DFT results

[DFT (r2SCAN)] MoNa3O3N [#31]: magnitude of the N quadrupole coupling constant = 1.08 MHz, frequency of the uppermost N NQR line = 0.859 MHz
[DFT (r2SCAN)] LiGeBS4 [#82]: ΔE_f = -0.7 eV atom⁻¹
[DFT (r2SCAN)] Cu4Sr2GeP3 [#115]: per-atom electron population of the occupied P(3p) states = 4.3, normalized first moment of the occupied P 3p projected density of states about E_F = -3.43 eV
[DFT (r2SCAN)] RhK2O3 [#193]: mean Bader effective charge Q_B of K = 0.83 e, mean Bader effective charge Q_B of Rh = 1.48 e, mean Bader effective charge Q_B of O = -1.05 e
[DFT (r2SCAN)] NiCo2La [#160]: magnetic moment per atom = 0.0 μB/atom
[DFT (r2SCAN)] CuCr4SnSe8 [F-43m]: magnetic moment per atom = 0.9 μB/atom
[DFT (r2SCAN)] AgPd2Ca3 [#65]: DOS(E_F) = 0.28 per eV per atom
[hybrid DFT (HSE06)] InAgF6 [#148]: calculated smallest valence-to-conduction band separation at the same k-point = 2.88 eV
[r2SCAN+rVV10] InSnS2 [P-1], 119Sn Mössbauer spectrum: mean isomer shift δ with respect to CaSnO3 or SnO2 = 3.22 mm/s
[DFT (r2SCAN)] In3Pt4YSr2 [#115]: ΔE_f = -0.9 eV atom⁻¹
[DFT (r2SCAN)] La2In5Ga [Amm2]: shear elastic modulus = 29.6 GPa, E-modulus = 75.6 GPa, Poisson's coefficient ν = 0.28, ρ = 7.28 g/cm3, bulk modulus of elasticity = 56.7 GPa, universal anisotropy index A^U = 0.68
[DFT (r2SCAN)] ZnNi6Fe5 [#71]: DOS(E_F) = 0.57 per eV per atom
[DFT (r2SCAN)] Pd2RhMg4 [#65]: lightness (L*) = 84, CIELAB a* (+ red, − green) = -1, CIE 1976 b* coordinate = 7, CIELAB chroma C* = 7
[r2SCAN+rVV10 shifted to the HSE06 gap] MgPSeS2 [#12]: index of refraction at 589 nm almost perpendicular to the ab-plane = 2.23, RI at 589 nm (along b) = 2.53, refractive index at 589 nm for light polarized at 4° to a = 2.57
[r2SCAN+rVV10] LaYSb [P4/nmm]: wavelength of the dip in reflectivity = 450 nm, reflectance at the local minimum of the reflection spectrum = 35 %
[r2SCAN+U shifted to the HSE06 gap] V2CrFeO8 [#12]: refractive index in the long-wavelength limit = 2.24, ion-clamped dielectric constant = 5.01, 589 nm refractive index = 2.35, Δn(λ → ∞) = 0.096, Δn(589 nm) = 0.113, Abbe number V_d = 14